First-principles data

| crystal | space group | case | theory | remark | substitution energy E_sub [eV] |
|---|---|---|---|---|---|
| M-type GdTaO4 | C2/c | Lu substituting for Gd, 1 in 4 | HSE | doubtful: it includes the strain energy of another functional's geometry | 0.0 |